Simulation summary

am-InGaZnO₄, O atom (neighbours Ga at 1.84 Å (which has 4 O), Zn at 1.93 Å (4 O), Zn at 2.05 Å (4 O); 2.95 Å from the defect) at an O vacancy (charge 0; the missing O was bonded to 1 Ga and 3 Zn; nearest metals Zn at 1.7 Å, Zn at 1.8 Å, Ga at 1.8 Å, Zn at 2.6 Å and In at 3.4 Å) by r2SCAN with a full core hole (remark: such values missed their lab check; a learned potential made the glass) => ΔE_onset (O K-edge XAS, relative to the same atom without the defect) -0.13 eV, O K-edge NEXAFS centroid shift referenced to the same atom without the defect 0.05 eV